DFT results

1. SnBrF (space group P2₁2₁2₁, No. 19): r²SCAN+rVV10 density 4.64 g/cm³, cohesive energy 3.54 eV/atom
2. ScRh4Ir (space group C2/m): PBEsol computed band gap 0.00 eV
3. Ba₂CdWO₆ (space group R3, No. 146): HSE06 magnetic moment 0.00 μB per atom
4. NaYSnF₆ (space group P3, No. 143): r²SCAN formation energy -3.42 eV per atom
5. KInIBr3 (space group Pm): r²SCAN+rVV10 magnetic moment 0.00 μB per atom
6. ZrRhBe₂ (space group Fm3̄m, No. 225): r²SCAN density 6.90 g/cm³, energy above competing phases 152 meV/atom, cohesive energy 5.13 eV/atom, states at Fermi level 0.33 per eV per atom
7. Ba4MgCd3 (space group Im-3m): isotropic Eliashberg theory in PBEsol superconducting temperature by isotropic Eliashberg theory 0.2 K
8. CsSn₂Br₅ (space group I4/mcm, No. 140): r²SCAN holes' distance to the next band at their edge 0.25 eV, ratio of the heavier carrier's mean mass to the lighter one's 7.62, mean mass of the heavier carrier 3.47 mₑ